## MgCd2CoO4 (space group R3m)
HSE06 results
remark: not the ground state; doubtful: it includes the strain energy of another functional's geometry
E_form: -1.51 eV atom⁻¹

## tetragonal ZnLaSi₃ (space group No. 119)
BEEF-vdW results
E_form: -0.23 eV atom⁻¹

## orthorhombic Ga₂Al₂N₂PAs (space group No. 42)
r2SCAN+SOC results
E_form: -0.53 eV atom⁻¹

## orthorhombic AlCo₂La₂ (space group No. 71)
PBEsol results
E_form: -0.23 eV atom⁻¹

## tetragonal RuCaO₄ (space group No. 88)
r2SCAN+rVV10 results
E_form: -1.83 eV atom⁻¹

## tetragonal PdTi₄ (space group No. 139)
PET-MAD-S 1.6 (machine-learned potential) results
E_form: -0.25 eV atom⁻¹

## orthorhombic TiGeO₄ (space group No. 26)
r2SCAN results
E_form: -2.50 eV atom⁻¹

## trigonal ZnCd₅Se₄Te₂ (space group No. 156)
r2SCAN+rVV10 results
E_form: -0.63 eV atom⁻¹